First-principles data

Calculations on the (10$\bar{1}$0) surface plane of Fe$_{5}$Si (P$\bar{3}$m1) (film thickness 13.6 Å) with GGA-PBEsol yield an average DOS within approximately ±0.2 eV of the Fermi level of 0.879 states/eV per atom, a spin polarization around the Fermi energy of -18.94 % and a largest local magnetic moment (spin contribution) of 2.602 μB.
With HSE, we obtain for ZnTe (P6422) a calculated minimum direct band gap of 1.279 eV. In experiments on ZnTe (F-43m), the band gap is 2.2 eV (approximate).